B6AlInP4As4 (P1) by PBEsol+D3(BJ) (remark: doubtful: the average over energy may be far from the value at the Fermi level itself, and can even change the other way) -> density of states within about 0.4 eV of the Fermi level 0.104 states/eV per atom
Sc4COCl4, neutral Vac_Sc defect (next to 1 C, 3 Cl and 2 O) in a sheet, 20-atom host supercell by DFT-PBEsol -> density of states within about 0.4 eV of the Fermi level 0.197 states/eV per atom
NbWS2Te2 (P-6m2), In substituting for W, 1 in 4 by rev-vdW-DF2 -> density of states within about 0.4 eV of the Fermi level 0.699 states/eV per atom
SiC (C2, No. 5), neutral Si_C defect (site 3 of 3), 30-atom host supercell by DFT-PBEsol -> density of states within about 0.4 eV of the Fermi level 0.164 states/eV per atom
Hf3WO8 (P-4m2, No. 115) by DFT-PBE -> density of states within about 0.4 eV of the Fermi level 0.320 states/eV per atom
pyrite-type NiS2 by DFT-PBE -> density of states within about 0.4 eV of the Fermi level 0.721 states/eV per atom
Fe3Ni (Fm-3m, No. 225) by WC -> density of states within about 0.4 eV of the Fermi level 0.981 states/eV per atom, spin polarisation near the Fermi level -53.46 %, largest spin moment on one atom 2.728 μB
Ru3Co2NiAl6 (P-3m1, No. 164) by DFT-PBEsol -> density of states within about 0.4 eV of the Fermi level 0.340 states/eV per atom
BeGePAs (R3m, No. 160) by DFT (LDA) -> density of states within about 0.4 eV of the Fermi level 0.084 states/eV per atom
NiCuSi (F-43m, No. 216) by PBE+SOC -> density of states within about 0.4 eV of the Fermi level 0.477 states/eV per atom
Cu (Fm-3m, No. 225) by PBE+rVV10L -> density of states within about 0.4 eV of the Fermi level 0.303 states/eV per atom
Hf3Zr2N5 (C2/m, No. 12) by revPBE -> density of states within about 0.4 eV of the Fermi level 0.312 states/eV per atom